## CaZrO3 in R-3
DFT (r2SCAN) results
D_calc: 4.36 g/cm³
E_compound − E_competing phases: 17 meV/atom
cohesive energy of the solid: 6.84 eV/atom
experiment: CaZrO3 (perovskite type, Pnma): density = 4.621 g/cm³ (X-ray cell volume)

## SrAl2Te4 in I422
hybrid DFT (HSE06) results
calculated band gap: 2.15 eV

## Ca3MgZr4(AsO4)8 in I-42m
B3LYP results
volume: 12.4 Å³/atom

## NaTl-type LiCd in Fd-3m
DFT (r2SCAN) results
D_calc: 5.34 g/cm³
E_compound − E_competing phases: -16 meV/atom
cohesive energy of the solid: 1.59 eV/atom
density of states at the Fermi level: 0.31 per eV per atom

## Ti3GeN2 in P63/mmc
DFT (PBEsol) results
bulk modulus B_0: 212 GPa

## MgZn4O5(130) surface in Cmc21
DFT (r2SCAN) results
surface energy γ: 1.23 J/m2

## Ru5Rh7(061) surface in Cmmm
RPBE results
surface energy γ: 2.03 J/m2

## Ba2CuO3 in Immm
DFT (r2SCAN) results
volume: 17.0 Å³/atom